Calculated properties

compound  case  method  remark  quadrupole coupling C_Q of ¹⁷O [MHz]  field-gradient asymmetry η
a-InGaZnO4 (low density, 5.53 g/cc)  O atom (bonded to 2 In, 1 Ga and 1 Zn; 3.69 Å from the defect) at an O vacancy (charge +2; the missing O was bonded to 1 In, 1 Ga and 2 Zn; nearest metals Ga at 2.4 Å, In at 2.5 Å, Zn at 2.5 Å, Zn at 2.8 Å and Ga at 3.2 Å)  r2SCAN meta-GGA  such values missed their lab check; a learned potential made the glass  -2.29  0.81